Within HSE06, La incorporated on the Zr sublattice next to a H interstitial defect in m-zirconia (charge -1, spin 1/2, about C1 symmetry, nucleus: La with 7 O at 2.26 to 2.46 Å, part of the defect, 3.61 Å from the atom with the most spin) (remark: hardly checked against measurements for such a metal; this charge is never the stable one; the isotropic part lacks core polarization) is found to have a principal ¹³⁹La hyperfine coupling of smallest magnitude of -2.86 MHz, a principal ¹³⁹La hyperfine coupling of second-largest magnitude of -3.89 MHz and a ¹³⁹La A-tensor principal component (largest in magnitude) of -4.49 MHz.